Calculated properties

Task: estimate the r2SCAN+rVV10 result for ordered TlGa$_{0.5}$Al$_{0.5}$Te$_{2}$ (110) (I$\bar{4}$2m, tetragonal).
Answer: VBM depth below vacuum 4.6 eV

Task: estimate the RPBE result for CoMnB$_{2}$ (001) (P$\bar{1}$, triclinic) (slab: large).
Answer: RPBE adsorption energy of O -0.22 eV

Task: estimate the HSE06 result for MgRb$_{4}$Cl$_{6}$ (R$\bar{3}$c, rhombohedral).
Answer: calculated minimum vertical gap between the valence and conduction bands 6.26 eV

Task: estimate the r2SCAN+rVV10 result for N$_{3}$S$_{4}$O$_{2}$F (P2$_{1}$/c, monoclinic).
Answer: net magnetic moment μ 0.0 μ_B/atom

Q: What does r2SCAN give for Th$_{2}$LaCaN$_{4}$ (P2/m, monoclinic)?
A: The average volume per atom is 17 A^3/atom.

Q: What does r2SCAN give for NbMnMg$_{4}$N$_{6}$ (10$\bar{1}$) (C2, monoclinic)?
A: The work function Φ is 4.4 eV.

Task: estimate the r2SCAN result for the (112) surface of W2NiRu (I4/mmm) (no spin).
Answer: work function Φ 5.1 eV

Q: What does r2SCANh give for NiGe$_{2}$F$_{6}$ (Pa$\bar{3}$, cubic)?
A: The calculated minimum vertical gap between the valence and conduction bands is 4.89 eV, the calculated density is 3.62 g/cm³ and the energy relative to the most stable decomposition products is 42 meV atom⁻¹.

Task: estimate the r2SCAN+rVV10 result for MgNa$_{2}$Cl$_{4}$ (310) (Fd$\bar{3}$m, cubic).
Answer: VBM depth below vacuum 6.6 eV

Task: estimate the PBEsol result for Sn$_{2}$Fe$_{3}$Ge (P6/mmm, hexagonal).
Answer: shear modulus of elasticity 69 GPa and E-modulus 177 GPa

Task: estimate the r2SCAN result for H$_{i}$ in Nb$_{2}$TiC$_{3}$ (Immm, orthorhombic) (remark: in a cell of 12 atoms).
Answer: interstitial hydrogen binding energy -1.41 eV and ΔV on adding one H atom 3.2 Å3

Q: What does r2SCAN give for the (010) surface of Cu2CdSiS4 (Pmn21)?
A: The VBM depth below vacuum is 5.3 eV.

When KTa0.5Nb0.5O3 (alloy) is measured, the band gap is 3.6 eV.
Task: estimate the HSE06 result for K2TaNbO6 (P4mm).
Answer: calculated minimum vertical gap between the valence and conduction bands 3.84 eV, calculated band gap including spin-orbit coupling 2.96 eV, calculated density 5.81 g/cm³ and energy relative to the most stable decomposition products 4 meV atom⁻¹

Task: estimate the G₀W₀@r2SCAN result for Zn$_{3}$Be$_{9}$As$_{4}$Te$_{6}$ (C222, orthorhombic) (start: r²SCAN).
Answer: minimum direct band gap E$_{g}$ (G0W0 on r2SCAN) 1.71 eV and difference between the direct and fundamental band gaps (G0W0 from r2SCAN) 0.00 eV

Q: What does r2SCAN+rVV10 give for Bi$_{4}$Pb$_{3}$Pd$_{3}$ (211) (I$\bar{4}$3d, cubic)?
A: The surface formation energy is 0.6 J m-2.

Q: What does r2SCAN give for Sr3Nb2O7 (I4/mmm)?
A: The surface energy γ of the lowest-energy face in its most stable termination is 0.67 J m-2 and the WF of the most easily formed facet in its most stable termination is 2.13 eV.